Simulation summary

compound, space group, case, theory, remark, result
TiTaMnIr, F-43m, "(110) surface, 8.7 Å film", PBEsol, doubtful, net magnetic moment μ 0.03 μ_B/atom
MnP-type zirconium monotelluride, -, "(110) face, 10.0 Å film", v2-sregTM, -, "near-Fermi-level density of states (DOS, window half-width ≈ 0.2 eV) 0.797 states/eV per atom"
KPtF6 (potassium hexafluoroplatinate(V)), -, "thin (11-20)-oriented layer, about 7 Å thick, with H for the outermost F", r2SCAN, -, E_vac − EF 7.41 eV
tetragonal Ti-Pd-Ag compound Ti2Pd2Ag, P4/mbm, "(100) face, 7.4 Å film", HISS, -, E_vac − EF 4.15 eV
Cr8Co, C2/m, -, r2SCAN, -, "near-Fermi-level density of states (DOS, window half-width ≈ 0.4 eV) 0.799 states/eV per atom; spin polarisation near the Fermi level 13.64 %; highest spin moment of any atom 1.695 μ_B"
trigonal KNaPH, P3m1, "(11-20) face, 7.4 Å film", r2SCAN, -, VBM depth below vacuum 2.75 eV
triclinic ordered Cd0.125Zn0.875S0.75Se0.25, P1, "v_Zn^{0} (site 5 of 7), 32-atom cell", r2SCAN, -, total magnetization of the cell 1.944 μ_B; highest spin moment of any atom 0.328 μ_B
tetragonal Ba-Sr-Zn compound BaSr4Zn, P4/mmm, "In_Zn, 1 in 4", r2SCAN+SOC, -, "near-Fermi-level density of states (DOS, window half-width ≈ 0.4 eV) 1.141 states/eV per atom"
monoclinic SrTeO4 (strontium tellurate), C2/c, "(001) face, 8.2 Å film", HSE06, -, E_vac − E_CBM 3.94 eV
monoclinic Y-Au-Al compound YAu8Al2, C2/m, "(110) face, 8.1 Å film", PET-OMAD-S (machine-learned potential), -, surface energy 1.06 J m⁻²
Ti2InN, P63/mmc, "(10-10) surface, 13.2 Å film", HSE06, doubtful: it includes the strain energy of another functional's geometry, surface energy 2.29 J m⁻²
hexagonal ordered Sc5Sb1.5As1.5, P-62m, "Sc_Sb^{0}, 32-atom cell", LDA, -, "near-Fermi-level density of states (DOS, window half-width ≈ 0.4 eV) 0.964 states/eV per atom"
α-Ti3C2Si, -, "Pb_Si, 1 in 8", PBEsol, -, substitution energy 1.27 eV
Fe4Pt5Ni, P4/mmm, -, r2SCAN, -, "near-Fermi-level density of states (DOS, window half-width ≈ 0.2 eV) 0.764 states/eV per atom; spin polarisation near the Fermi level -62.66 %; G_Hill 89.54 GPa; VRH-averaged elastic modulus E 236.4 GPa; elastic tensor component C11 378.6 GPa; elastic tensor component C12 104.5 GPa"
orthorhombic CsRb2MgBr5 (cesium rubidium magnesium bromide), Immm, "(100) face, 5.2 Å film", HISS, -, E_vac − E_CBM 1.34 eV
tetragonal Sr-Au-Sn compound Sr3Au2Sn, P4/mmm, "(101) face, 3.6 Å film", PBEsol, -, surface energy 0.79 J m⁻²
TiMo3, Fm-3m, "(110) surface, 11.0 Å film", SCAN+rVV10, -, E_vac − EF 4.62 eV
Si2C, I41/amd, "(110) surface, 6.9 Å film", HSE03, -, calculated bandgap 0.00 eV
Pt6Zn8Al, R-3, -, r2SCAN+SOC, -, "near-Fermi-level density of states (DOS, window half-width ≈ 0.4 eV) 0.372 states/eV per atom"
W3MoSSe7, Pm, "As substituting for Se (site 6 of 7), 1 in 14", PET-OMat-S (machine-learned potential), doubtful: it includes the strain energy of another functional's geometry, substitution energy 1.11 eV
monoclinic Mn-Fe-Pd-Ni compound MnFe3PdNi, Pm, -, r2SCAN+rVV10, doubtful: a reported test of magnetic order or of stability may not show what is said of it, highest spin moment of any atom 3.654 μ_B
tetragonal Ti2IrRhCo2Al2, P-4m2, -, r2SCAN+rVV10, -, "near-Fermi-level density of states (DOS, window half-width ≈ 0.4 eV) 0.305 states/eV per atom; spin polarisation near the Fermi level 95.77 %; highest spin moment of any atom 1.284 μ_B"
scheelite lutetium orthovanadate, -, "(101) face, 9.0 Å film", HSE06, -, E_vac − E_CBM 2.39 eV
tetragonal Nb-Rh-Pt compound Nb4RhPt3, P4/mmm, "Ti_Nb (next to 4 Nb and 8 Pt), 1 in 16", r2SCAN, doubtful, substitution energy -0.50 eV